Compound  Space group  System  Method  Remark  Result
clean m-HfO2(001)  -  surface Hf atom (bonded to 4 O, and to 2 F of the adsorbate; 0.9 Å below the adsorbate-free surface's top heavy atom) beside reacted NF3 (split into N (on O) and 3 × F (on Hf)), areal coverage of 0.95 per square nanometer  r2SCAN on r2SCAN+rVV10 geometries  the surface is metastable, as it has a lower form; other products may be lower  ground-state partial charge on Hf from Bader analysis 2.65 e; Bader charge on Hf in the core-hole state, including the charge of the hole 2.82 e
Hf_i in amorphous Ta75Si25  -  starting positions at the largest voids, after relaxation, mean over sites  DFT-r2SCAN  a learned potential made the glass  net atomic charge of Hf from Bader analysis, saddle point of the easiest hop 0.86 e; V_B(Hf) at the TS of the lowest-E_a hop 14.9 Å3; μ(Hf) at the saddle point, lowest-barrier hop 0 μB; d_min(Hf–X), X = any atom, at the lowest-energy-barrier saddle point 2.55 angstrom
bare TiN (100) substrate  -  Hf atom (bonded to 4 N, and to N of the surface) of intact adsorbed Hf(NEtMe)4, areal coverage of 0.56 per square nanometer  r2SCAN on r2SCAN+rVV10 geometries  -  ground-state partial charge on Hf from Bader analysis 2.31 e; Bader charge on Hf in the core-hole state, including the charge of the hole 2.08 e; core-hole-induced increase in the adsorbate's Bader electron count (overestimates CT) 1.01
Ti-site Hf in amorphous TiSi  -  unweighted average over sites  DFT-r2SCAN  a learned potential made the glass  net atomic charge of Hf from Bader analysis 1.22 e; QTAIM atomic volume of Hf 14.8 Å3; magnetic moment per Hf atom 0 μB; nearest-neighbour distance from Hf 2.65 angstrom
ordered Hf0.5Zr0.5O2  Pc, monoclinic  Ta_Hf–N_O, -2 charge state, polar o-phase, Hf and Zr ordered on alternate (001) planes, O site with O–Hf = 2.13–2.25 Å (×2) and O–Zr = 2.13–2.26 Å (×2)  DFT-r2SCAN  -  Bader charge of one Hf atom 3.8 Å from the defect center 2.65 e; Bader charge of one Zr atom 4.2 Å from the defect center 2.65 e; Bader charge of one O atom 4.5 Å from the defect center -1.34 e
tungsten carbide  P-6m2, hexagonal  Hf_W  DFT-r2SCAN  -  q_Bader(Hf) 1.87 e; μ(Hf) 0 μB; relaxation volume 4.1 Å3; shortest Hf-C interatomic distance 2.27 angstrom; shortest Hf-W interatomic distance 2.84 angstrom
one Hf atom on suspended single-layer 1H-MoTe2 with one O substituting for Te on the upper side  -  adatom arriving from the upper side, at its relaxed position  r2SCAN+rVV10  the atom pulls one of the sheet's from its place  net atomic charge of Hf from Bader analysis 1.75 e; Hirshfeld magnetic moment of Hf 0.00 μB; net spin magnetization 0.0 μB; nearest-neighbor Hf–O distance 1.86 angstrom; nearest-neighbor Hf–Mo distance 2.73 angstrom; nearest-neighbor Hf–Te distance 2.96 angstrom